r2SCAN on r2SCAN+rVV10 geometries predicts that a surface Ta atom (bonded to 5 N, and to C of the adsorbate; 0.5 Å below the adsorbate-free surface's top heavy atom; one of 4 alike) beside intact adsorbed MgCp2 on distorted form of the adsorbate-free c-TaN(100) surface (coverage 0.65 per nm²) (remark: the thin slab distorts; the surface is metastable, as it has a lower form; partly dissociated, with a bond stretched by over 18%) has a Q_Bader of Ta (ground state) of 1.92 e, a final-state Bader charge of Ta, including the core-hole charge of 1.41 e and a range (max − min) of Ta 4f7/2 shifts over like atoms in the initial-state approximation of 0.22 eV.
hybrid DFT (HSE06) predicts that the Ga–vacancy complex (Ga_As–Vac_As) in zinc-blende gallium arsenide (in its lowest form at each charge) has a formation energy change ΔE_form at the VBM for defect charge +1 and a -1.5% hydrostatic change in cell volume of 158 meV, a formation energy change ΔE_form at the VBM for defect charge +1 and a +1.5% hydrostatic change in cell volume of -165 meV, an E_f(ε) − E_f(0) for charge state q = +1 with EF at the VBM, biaxial strain ε = -2% in the (001) plane, most favorable orientation of 184 meV, an E_f(ε) − E_f(0) for charge state q = +1 with EF at the VBM, biaxial strain ε = +2% in the (001) plane, most favorable orientation of -191 meV, a ΔE_form (-1% strain, uniaxial stress ∥ [110], q = +1, EF at VBM, most stable orientation) of 65 meV and a ΔE_form (+1% strain, uniaxial stress ∥ [110], q = +1, EF at VBM, most stable orientation) of -46 meV.
LAK on r2SCAN geometries predicts that a Zn atom (bonded to 4 O; 2.40 Å from the defect) at interstitial H (charge -1; as a hydroxyl; nearest metals Zn at 2.4 Å, Zn at 2.4 Å, In at 2.6 Å, Zn at 2.7 Å and In at 2.9 Å) in amorphous In-Zn oxide (In:Zn = 1:5) (remark: such values missed their lab check; a learned potential made the glass; it may ionize in a larger cell; metals trap two of the electrons, and in HSE06 such forms are almost never as stable as charge +1; the sign means little, as η is near 1) has an electric quadrupole interaction constant C_Q(⁶⁷Zn) of -12.1 MHz.
HSE06 on r2SCAN geometries gives an O atom (bonded to 1 In and 2 Ga at 1.84 to 2.15 Å) in In-Ga-O in the amorphous phase (In:Ga at. ratio 1:5) (defect-free, quenched sample 7) (remark: such values missed their lab check; a learned potential made the glass) an electric quadrupole coupling constant C_Q of the O-17 nucleus of 5.48 MHz.
RPBE on r2SCAN geometries predicts that vacancy-assisted Mn migration in RuTi (space group #221) (on Ti's site, paired with a vacancy of Ti) (remark: not checked against measurements; an upper bound; a lower path may be missing; activation energies built on it missed their lab check) has a migration energy for three-dimensional diffusion of 2.43 eV and an energy of the highest solute–vacancy exchange transition state above the lowest-energy solute–vacancy pair of 2.18 eV.
HSE06 on r2SCAN geometries predicts that a Zn atom (bonded to 5 O; to 4 O without the defect; 3.76 Å from the defect) at an O vacancy (charge +2; the missing O was bonded to 2 In and 2 Zn; nearest metals Zn at 1.8 Å, In at 2.6 Å, Zn at 2.6 Å, In at 2.7 Å and In at 3.4 Å) in amorphous oxide with a metal composition of In:Ga:Zn = 2:1:3 (remark: such values missed their lab check; a learned potential made the glass; includes a lasting rearrangement of the glass) has an electric quadrupole interaction constant C_Q(⁶⁷Zn) of -13.6 MHz.
r2SCAN ΔSCF gives a Ga atom (neighbours O at 1.89, 1.91, 1.94 and 1.99 Å; H at 1.67 Å; nearest metal Ga at 2.88 Å; 1.67 Å from the defect) at interstitial H (charge -1; as H on metal; nearest metals Ga at 1.7 Å, Zn at 1.7 Å, Zn at 2.7 Å, Ga at 3.3 Å and Ga at 3.3 Å) in amorphous InGaZnO4 (remark: not checked against measurements; a learned potential made the glass; usually not the lowest form at this charge; includes a lasting rearrangement of the glass; without the cell's charged background, about 0.2 eV higher per unit of positive charge) an EB(Ga 2p) − ⟨EB(Ga 2p, defect-free film)⟩ of -0.02 eV.
rev-vdW-DF2 gives CHCHC* dissociation into CHC* and CH* on Ir(100) a C–C distance at the transition state (breaking bond) of 1.99 Å, a TS imaginary mode frequency with a frozen slab (absolute value) of 399 cm^-1, a net adsorbate charge at the transition state from Bader analysis of -0.59 e and a zero-point energy contribution to the forward activation barrier of -0.09 eV.
HSE06 on r2SCAN geometries predicts that an O atom (bonded to 2 Ga and 1 Zn; 3.00 Å from the defect) at an O vacancy (charge 0; the missing O was bonded to 1 In, 1 Ga and 2 Zn; nearest metals In at 1.7 Å, Zn at 1.9 Å, Zn at 2.2 Å, Ga at 2.6 Å and In at 3.6 Å) in amorphous In-Ga-Zn oxide (In:Ga:Zn = 3:2:1) (remark: such values missed their lab check; a learned potential made the glass; includes a lasting rearrangement of the glass) has an electric quadrupole coupling constant C_Q of the O-17 nucleus of 6.15 MHz.
r2SCAN on HSE06 geometries predicts that the La–vacancy complex (La_Hf–Vac_O) in hafnon (hafnium silicate) (charge +2, spin 1/2, about C1 symmetry, nucleus: Si with 4 O at 1.61 to 1.65 Å, 2.88 Å from the atom with the most spin) (remark: the defect's images may have set the spin's place) has a Voronoi atomic spin population ρ of -0.004 electrons.
hybrid DFT (HSE06) gives C on Si's site near the interface of SiO2 on Si3N4 (1.8 Å into the amorphous SiO2 from interface 2, at a site bonded to 1 N + 3 O) (remark: one site in one model) a spin-only total magnetic moment of the supercell, charge state 0 of 0.00 μ_B, a minimum bond length at the C atom (C–O bond), charge state 0 of 1.158 Å and a partial charge of the carbon atom from intrinsic atomic orbitals, charge state 0 of 0.62 e.
DFT (r2SCAN) gives a Zn atom (bonded to 5 O; 2.80 Å from the defect) at interstitial H (charge +1; as a hydroxyl; nearest metals Ga at 2.4 Å, Ga at 2.8 Å, Ga at 2.8 Å, Zn at 2.8 Å and Ga at 2.9 Å) in amorphous oxide with a metal composition of In:Ga:Zn = 1:2:1 (remark: not checked against measurements; a learned potential made the glass; includes a lasting rearrangement of the glass; without the cell's charged background, about 0.2 eV higher per unit of positive charge; with the core hole its sign may differ) an initial-state Zn 1s binding energy relative to the average for zinc in the defect-free film of -0.24 eV and an initial-state Zn 1s core-level shift (CLS) from the same atom's binding energy in the pristine structure of 0.28 eV.
DFT (r2SCAN) predicts that Y on Os's site at the I2 stacking fault on (0001) in Os (space group P63/mmc) (remark: not checked against measurements) has a segregation energy at the site closest to the fault plane (negative = bound) of -1.241 eV.
HSE06//r2SCAN+rVV10 gives the reaction 1/2 O2(g) → O(surface) on Ge(100)-(2×1), with one Cl on each dimer atom, after adsorbing 18.8 O per nm² (1.28 nm² cell) (remark: r2SCAN+rVV10 missed its lab check on metals; a rebuilt layer, which a real surface needn't reach) a cumulative average reaction energy up to this coverage, starting from zero of -2.37 eV and a mean energy of reaction for raising the coverage from 12.5 per nm² to this value of -2.34 eV.
rev-vdW-DF2 predicts that the reaction Sc(cyclo[CCHCHCHCH])(Me-amd)(Cp)* → Sc(Me-amd)(Cp)* + cyclo[CCHCHCHCH]* on Sc/Si-terminated ScSi(010) (axes c < a < b) (Me-amd: N,N'-dimethylacetamidinate) (remark: the saddle is mainly another motion than the bond's breaking) has a TS Sc···C distance (bond cleavage) of 2.50 Å, a TS imaginary mode frequency with a frozen slab (absolute value) of 46 cm^-1, a net adsorbate charge at the transition state from Bader analysis of -1.42 e and a zero-point energy contribution to the forward activation barrier of -0.05 eV.
r2SCAN+rVV10//rev-vdW-DF2 predicts that SiH2Cl* on Si-terminated NbSi2(10-12) precovered with 13.7 Si*/nm² (1.53 nm² cell) (remark: the same calculation in rev-vdW-DF2 missed its lab check on clean surfaces; the surface itself rearranges; the layer has a lower arrangement that the search missed) has a formation energy taking SiH4(g), HCl(g) and H2(g) as reference states of -1.72 eV and a change in adsorption energy relative to the clean surface (positive = weaker binding) of 0.13 eV.
r2SCAN ΔSCF on HSE06 geometries gives an O atom (bonded to 2 Si at 1.69 to 1.73 Å and 1 Al at 1.92 Å; 5.0 Å from the defect's centre; 2.6 Å into the amorphous SiO2 from the interface) at an O vacancy (charge +2; 0.5 Å into the amorphous Al2O3 from the interface) in a stack of amorphous Al2O3 film on amorphous SiO2 (remark: atoms' shifts narrowly missed their lab check; one small model of the interface; includes a wider rearrangement of the stack) an O 1s CLS vs. the same atom with the defect absent of 2.30 eV.
hybrid DFT (HSE06) gives substitutional C on the Si site with added H near the SiO2/4H-SiC{0001} interface (6.4 Å into the 4H-SiC from interface 2, the C face, (000-1), of 4H-SiC against SiO2) (remark: one site in one model; the passivant doesn't stay bonded at the defect; not checked against measurements) an energy required to remove the H atom to a free neutral atom at fixed defect charge 0 of 1.58 eV, a hydrogen binding energy referenced to the isolated atom (εF = E_VBM of 4H-SiC, positive if favorable) of 3.09 eV and an energy released on binding a free H atom with the Fermi level in the middle of the 4H-SiC band gap of 1.58 eV.
DFT (r2SCAN) gives an O atom (bonded to 1 In and 2 Ga at 1.82 to 2.14 Å) in In-Ga-O in the amorphous phase (In:Ga at. ratio 1:2) (defect-free, quenched sample 7) (remark: such values missed their lab check; a learned potential made the glass) an electric quadrupole coupling constant C_Q of the O-17 nucleus of 4.29 MHz and a quadrupole asymmetry parameter η of 0.36.
RPBE on rescaled r2SCAN geometries predicts that an extra O atom in amorphous Ti47N33O20 (in one cell, at the highest saddle of the easiest endless path, with nearby atoms Ti 2.02, Ti 2.02, Ti 2.28 Å away, without zero-point energy) (remark: not checked against measurements; the glass itself settled at a site, which makes this unsure; a cell of the glass isn't fully settled; the settled glass's own saddles weren't calculated, which makes the barrier unsure; a most stable site has a host atom moved to another place, and a lower one may have been missed; one hop may have a higher saddle; exchange with the host's own atoms wasn't searched, and may be easier; for H in metallic glasses such barriers are mostly above the measured ones; a learned potential made the glass) has an activation energy for diffusion of 2.19 eV.
DFT (r2SCAN) gives titanium nitride (space group #225) (in tension along [221], other stresses relaxed) (remark: past the first instability in r2SCAN) a relative change in volume ΔV/V0 under 12.5% tensile strain of 7.0 %.
r2SCAN+rVV10 predicts that the band of the Si-O stretch of O bonded to Ru and Si (mixed with the Si-O stretch of OH bonded to Si; one mode per cell) at the reacting site after the step O-Ru(C5H5)* + HCOOH → O-Ru(O2CH)* + CpH (earlier: RuCp2 binds at O-H and loses Cp as CpH) on α-cristobalite SiO2(101) with a single-silanol density of 4.9 nm⁻² (1.6 nm² cell) (remark: the product may have lower forms) has an avg. bond length (stretching bonds) of 1.614 Å, a longitudinal Cartesian force constant between the bonded atoms of 26.5 eV/Å² and a band composition (share of the assigned motion) of 61 %.
PBEsol + Kubo-Greenwood predicts that randomly placed Mo atoms on Cu sites in Cu (space group Fm-3m) (5.8 per 100 lattice sites, begun with parallel moments, atoms at rest, averaged over directions) (remark: relaxed without spin) has a spin-up residual resistivity (spin parallel to the initial moments) of 180 micro-ohm cm and a spin-resolved residual resistivity for spin opposite to the starting magnetization of 180 micro-ohm cm.
DD-PBE0 on HSE06 geometries gives the Mg–vacancy complex (Mg_B–Vac_N) in c-boron nitride (charge +1, spin 1/2, about C3v symmetry, nucleus: N with 4 B at 1.49 to 1.61 Å, 1.49 Å from the atom with the most spin, mean of 6 alike) an isotropic ¹⁴N hfcc of 0.78 MHz, a ¹⁴N anisotropic hyperfine constant b (A∥ = a + 2b) of 1.33 MHz, an e²Qq/h (¹⁴N) of -0.82 MHz and a Voronoi atomic spin population ρ of 0.019 electrons.